Calculated properties

compound	space group	system	theory	result
SrCu2O3	Cmmm, no. 65	-2% equibiaxial strain in (001)	SevenNet-l3i5 (machine-learned potential)	elastic strain energy 12.65 meV per atom; ⟨σ∥⟩ (tension positive) -7.678 GPa
AlGa3N4	P3m1, no. 156	-2.25% strain along [11-20], no Poisson relaxation	GGA-PBEsol	reciprocal of the direction-averaged inverse hole effective mass 0.528 m0; elastic strain energy 6.438 meV per atom; uniaxial normal stress (compression negative) -8.339 GPa